{"compound": "RhTeS₂", "space_group": "R3̄m", "method": "r2SCAN+D3(BJ)-ATM+SOC", "N(E) within ~0.2 eV of EF [states/eV per atom]": 0.288, "Fermi-surface average of vF [10⁵ m/s]": 6.164}
{"compound": "Al₂SrO₄", "space_group": "P6₃", "system": "phosphorus-on-oxygen substitution (site 2 of 4), 1/24 substitution", "method": "vdW-DF-cx", "net spin magnetic moment per cell [μB]": 1, "maximum atom-resolved spin moment [μB]": 0.680}
{"compound": "Zn₂Fe", "space_group": "I4/mmm", "system": "(110)-oriented surface, d_slab = 5.5 Å", "method": "DFT (r2SCAN)", "calculated Eg [eV]": 0.0}
{"compound": "δ′-SrSiO₃", "system": "indium-on-silicon substitution (site 1 of 2), 1/8 substitution", "method": "DSH", "calculated occupied-unoccupied gap [eV]": 5.266, "net spin magnetic moment per cell [μB]": 1, "maximum atom-resolved spin moment [μB]": 0.900}
{"compound": "PbFCl-type BaFI", "system": "(100)-oriented surface, d_slab = 4.6 Å", "method": "DFT (PBEsol)", "ionization energy [eV]": 6.4}
{"compound": "chalcopyrite GaCuSe₂", "space_group": "I4̄2d", "system": "(110)-oriented surface, d_slab = 7.9 Å", "method": "DFT (r2SCAN)", "ionization energy [eV]": 5.3}
{"compound": "MnCa₂Br₆", "system": "neutral manganese-on-calcium antisite in a sheet, periodic cell with 27 atoms", "method": "r2SCAN+rVV10", "E_vac − E_CBM [eV]": 3.7}
{"compound": "BiTi₃", "space_group": "Pm3̄n", "method": "SCAN", "N(E) within ~0.4 eV of EF [states/eV per atom]": 1.423}
{"compound": "Ti5ZnGa2", "space_group": "I4/mmm", "system": "(100) surface, 7.9 Å film", "method": "DFT (PBEsol)", "surface energy per unit area [J m⁻²]": 1.9}
{"compound": "NiMg₂Si", "space_group": "P6₃/mmc", "system": "(112̄0)-oriented surface, d_slab = 4.1 Å", "method": "hybrid DFT (HSE06)", "N(E) within ~0.2 eV of EF [states/eV per atom]": 0.336}
{"compound": "TlLi₂Cl₃", "space_group": "Immm", "system": "(010)-oriented surface, d_slab = 5.1 Å", "method": "DFT (LDA)", "calculated Eg [eV]": 4.2}
{"compound": "MnNiSe3", "space_group": "R-3", "method": "hybrid DFT (HSE06)", "remark": "doubtful", "maximum atom-resolved spin moment [μB]": 3.529}
{"compound": "delafossite AgAlO2", "space_group": "R-3m", "system": "Zn substituting for Ag, 1 in 7", "method": "hybrid DFT (HSE06)", "remark": "doubtful: it includes the strain energy of another functional's geometry", "energy of substitution [eV]": 0.3}
{"compound": "BeCdSe2", "space_group": "Pmn21", "method": "PET-MAD-S 1.6 (machine-learned potential)", "formation energy per atom [eV/atom]": -0.8}
{"compound": "InZnY₂", "space_group": "P4/mmm", "system": "(110)-oriented surface, d_slab = 12.7 Å", "method": "vdW-DF-cx", "E_vac − EF [eV]": 3.8}
{"compound": "SnGe₁₃", "space_group": "P1", "system": "neutral interstitial germanium, periodic cell with 28 atoms", "method": "optB88-vdW", "N(E) within ~0.4 eV of EF [states/eV per atom]": 0.162}
{"compound": "HfNi₂Si", "space_group": "Pmma", "system": "(001)-oriented surface, d_slab = 6.0 Å", "method": "DFT (r2SCAN)", "average nearest-neighbour interatomic distance [Å]": 2.392, "separation of the film's two opposite outermost atomic planes [Å]": 4.191, "smallest interatomic separation [Å]": 2.306}
{"compound": "Hf₅N₄", "space_group": "R3̄m", "system": "(101̄1)-oriented surface, d_slab = 11.0 Å", "method": "TM", "calculated Eg [eV]": 0.0}
{"compound": "CdHg4Te5", "space_group": "I-4m2", "system": "(100) surface, 4.6 Å film", "method": "PET-OMAD-S+D3(BJ) (machine-learned potential)", "surface energy per unit area [J m⁻²]": 0.4}
{"compound": "Cr9Li2Si16", "space_group": "C2", "system": "middle pair", "method": "DFT (r2SCAN)", "net spin magnetic moment per cell [μB]": 6, "maximum atom-resolved spin moment [μB]": 0.834, "E(pair) − E(isolated defects) [eV]": 0.170}
{"compound": "SnRh₆Mg₅", "space_group": "Cmmm", "system": "(010)-oriented surface, d_slab = 6.6 Å", "method": "DFT (PBEsol)", "calculated Eg [eV]": 0.0}
{"compound": "Cu₆Ag", "space_group": "R3̄", "system": "(112̄0)-oriented surface, d_slab = 10.2 Å", "method": "DFT (r2SCAN)", "N(E) within ~0.2 eV of EF [states/eV per atom]": 0.322}
{"compound": "SiGe", "space_group": "R3", "system": "antimony-on-germanium substitution (next to 2 Ge and 2 Si), 1/16 substitution", "method": "DFT (PBEsol)", "N(E) within ~0.4 eV of EF [states/eV per atom]": 0.244}
{"compound": "cotunnite HfO2", "space_group": "Pnma", "system": "W substituting for Hf, 1 in 8", "method": "hybrid DFT (HSE06)", "calculated occupied-unoccupied gap [eV]": 2.182, "net spin magnetic moment per cell [μB]": 2, "maximum atom-resolved spin moment [μB]": 1.054}
{"compound": "IrV₂Te₆", "space_group": "C2/m", "method": "HSEsol", "calculated Eg [eV]": 0.0}
{"compound": "CrBaO₄", "space_group": "I4₁/amd", "system": "(110)-oriented surface, d_slab = 8.3 Å", "method": "DFT (r2SCAN)", "ionization energy [eV]": 7.1}
{"compound": "TaVMoC2", "space_group": "R3m", "system": "(11-20) surface, 7.6 Å film", "method": "r2SCAN+SOC", "surface energy per unit area [J m⁻²]": 3.2}
{"compound": "CrIr3", "space_group": "P63/mmc", "system": "(0001) surface, 4.3 Å film", "method": "DFT (r2SCAN)", "surface energy per unit area [J m⁻²]": 2.5}
{"compound": "MoW₃S₄Se₂Te₂", "space_group": "P3m1", "system": "neutral molybdenum vacancy, periodic cell with 48 atoms", "method": "DFT (PBEsol)", "net spin magnetic moment per cell [μB]": 0.000, "maximum atom-resolved spin moment [μB]": 0.000}
{"compound": "Ni₂BaSi", "space_group": "P6₃/mmc", "system": "(112̄0)-oriented surface, d_slab = 10.0 Å", "method": "OFR2", "remark": "doubtful: it includes the strain energy of another functional's geometry", "surface energy per unit area [J m⁻²]": 1.1}
{"compound": "Ga₃RhSc₃Si₂", "space_group": "P6̄2m", "method": "hybrid DFT (HSE06)", "remark": "doubtful: it includes the strain energy of another functional's geometry", "formation energy per atom [eV/atom]": -0.9}
{"compound": "ZnCr₂C", "space_group": "R3̄m", "system": "(112̄0)-oriented surface, d_slab = 7.0 Å", "method": "DFT (r2SCAN)", "N(E) within ~0.2 eV of EF [states/eV per atom]": 0.538, "spin polarization ratio near the Fermi energy [%]": 27.24, "maximum atom-resolved spin moment [μB]": 3.314}